Computed values

Q: What does PET-MAD-S 1.6 (machine-learned potential) give for Zr4NbPd3 (P4/mmm)?
A: The volume is 19 A^3/atom.

Task: estimate the WC result for the (100) surface of Pd2AuIn2 (P4/mbm) (11.1 Å film).
Answer: DOS within ~0.2 eV of EF 0.363 states/eV per atom

Task: estimate the r2SCAN+D3(BJ) result for Hg₅MgSeTe₅ (Cm, No. 8).
Answer: theoretical energy gap between occupied and unoccupied states 0.000 eV

Task: estimate the PET-OMAD-S+D3(BJ) (machine-learned potential) result for HfPtS₃Se (Pm, No. 6) (remark: doubtful: it relaxed to a cell whose proportions differ from the given one's by over 8%).
Answer: Hill shear modulus 30.07 GPa, isotropic Young's modulus in the Voigt–Reuss–Hill (VRH) scheme 76.14 GPa and VRH Poisson's ratio 0.266

Task: estimate the PBEsol result for Al substituting for Zn (site 2 of 3) in Hg5Zn3Te8 (P1) (1 in 6).
Answer: theoretical energy gap between occupied and unoccupied states 0.000 eV

Q: What does HSE06 give for Mg2CoRhSi (Pmc21)?
A: The theoretical energy gap is 0.0 eV.

Q: What does PET-OMat-S (machine-learned potential) give for CdHgSeTe₄Zn₃ (Pm, No. 6)?
A: The B0 is 40 GPa.

Q: What does HSE06 give for Cr substituting for Mo (Cr_Mo) in Fe₂MoV₅ (I4/mmm, No. 139) (1 in 4)?
A: The ΔE_sub is 0.7 eV.

Q: What does HSE06 give for an Al₃Ga₂Sb₅(100) slab (I4̄m2, No. 119) (6.5 Å film)?
A: The theoretical energy gap is 0.5 eV.

Q: What does r2SCAN+D3(BJ)+SOC give for a C₄HfNZr₄(110) slab (I4/mmm, No. 139) (9.3 Å film)?
A: The electron work function is 3.5 eV.

Q: What does PBEsol give for a (001) film of BaCuSe2 (about 9 Å thick (on the ordered crystal's own axes))?
A: The electron work function is 4.9 eV.

Q: What does HISS+SOC give for an isolated sheet of PtSSe (Cm, No. 8) (2 layers)?
A: The theoretical Eg^dir is 1.776 eV.

Task: estimate the r2SCAN result for Y substituting for Au (Y_Au) in A15 AuV₃ (1 in 8).
Answer: ΔE_sub 3.1 eV

Task: estimate the r2SCAN result for CoNiZn₂ (Fm3̄m, No. 225).
Answer: DOS within ~0.4 eV of EF 0.665 states/eV per atom

Task: estimate the PBEsol result for neutral antisite Cd on the Te sublattice (Cd_Te) (next to 2 Cd and 4 Mg) in CdMgTe₂ (C2/m, No. 12) (48-atom cell, from the pure elements).
Answer: defect formation enthalpy ΔHf 1.2 eV

Task: estimate the SOGGA result for a FeMn₂(001) slab (C2/m, No. 12) (11.2 Å film) (remark: doubtful: it includes the strain energy of another functional's geometry).
Answer: surface energy 3.7 J/m^2

Q: What does HSE06 give for Ru substituting for Zn (Ru_Zn) (site 3 of 3) in alpha-P₂Zn₃ (1 in 24) (remark: doubtful: it includes the strain energy of another functional's geometry)?
A: The ΔE_sub is 1.9 eV.

Q: What does PBEsol give for La2Cr2CSi2 (I4/mmm)?
A: The DOS within ~0.4 eV of EF is 0.891 states/eV per atom.

Q: What does PBEsol give for a neutral Mg vacancy defect (v_Mg) (site 1 of 2) in CdMg₂O₆Zn₃ (Pm, No. 6) (24-atom cell) (remark: doubtful: the moment doesn't fit the electron count, so bands are partly filled on this k-mesh)?
A: The total spin magnetic moment of the cell is 1.874 μ_B and the largest single-site spin moment (m_max) is 0.333 μ_B.

Task: estimate the r2SCAN result for Br substituting for O (Br_O) (3-fold site) in O₄WZn (P2/c, No. 13) (1 in 16).
Answer: total spin magnetic moment of the cell 1 μ_B and largest single-site spin moment (m_max) 0.401 μ_B

Q: What does AM05 give for Ni₇Pd₃ (P6̄m2, No. 187)?
A: The DOS within ~0.4 eV of EF is 1.665 states/eV per atom, the spin polarisation near the Fermi level is -59.11 % and the largest single-site spin moment (m_max) is 0.749 μ_B.

Task: estimate the WC result for Hg substituting for Zn (Hg_Zn) in InPt₂SrZn (I4̄m2, No. 119) (1 in 5) (remark: doubtful: it includes the strain energy of another functional's geometry).
Answer: ΔE_sub 0.1 eV

Q: What does rSCAN give for the neutral K self-interstitial (Kᵢ) in K₂O₆SnTe (R3, No. 146) (40-atom cell, from the pure elements) (remark: doubtful: it includes the strain energy of another functional's geometry)?
A: The defect formation enthalpy ΔHf is 0.0 eV.

Task: estimate the r2SCAN result for Ag substituting for Cu (Ag_Cu) (site 3 of 3) in AlCu₅Ni₆ (Immm, No. 71) (1 in 15).
Answer: unit-cell parameter a 3.604 Å, b-axis length 6.903 Å, unit cell dimension c 10.76 Å, mean dopant–neighbour distance over the 12 closest atoms 2.568 Å and ΔV_atom/V_atom 1.530 %

Task: estimate the PET-MAD-S 1.6 (machine-learned potential) result for Pb₃SSn₂Te₄ (Imm2, No. 44).
Answer: B0 33 GPa

Task: estimate the mBEEF result for an As₂B₂GaSb(100) slab (Imm2, No. 44) (7.1 Å film) (remark: doubtful: it includes the strain energy of another functional's geometry).
Answer: surface energy 0.7 J/m^2

Task: estimate the SevenNet-l3i5 (machine-learned potential) result for Sc5InSb2Te4 (P1).
Answer: B0 48 GPa

Q: What does HSE06+D3(BJ) give for an isolated sheet of AcBrFI (R3m, No. 160) (1 layer) (remark: doubtful)?
A: The E_vac − E_VBM is 7.4 eV.

Task: estimate the r2SCAN result for Ge substituting for Sb (Ge_Sb) (next to 1 Ga and 3 In) in As₅Ga₂In₆Sb₃ (Pm, No. 6) (1 in 6).
Answer: theoretical energy gap between occupied and unoccupied states 0.000 eV

Task: estimate the r2SCAN result for the (11-20) surface of KLi2AsBr6 (R-3) (13.4 Å film).
Answer: E_vac − E_VBM 7.0 eV

Task: estimate the PBEsol result for the (110) surface of Pd4AuZn5 (P4/mmm) (6.1 Å film).
Answer: electron work function 4.7 eV

Task: estimate the r2SCAN result for a (111) slab of Mn₃Sb (about 9 Å thick, with Rh for the outermost Mn).
Answer: magnetization M 1.2 μ_B/atom